Computed values

CrRu3 in P-6m2 / r²SCAN / volume per atom: 13 Å³ per atom